DFT results

HfCp(NMe2)3 adsorbed on β-Si3N4(0001) with 6.0 OH and 6.0 NH per nm², coverage 0.67 per nm², reacted: HfC11H24N3 (with H from the surface, on O) by RPBE-D3//r²SCAN+rVV10 (remark: not checked against measurements; the surface is metastable, as it has a lower form; other products may be lower) => E_ads for reactive adsorption from the gas phase (negative if exothermic) -1.22 eV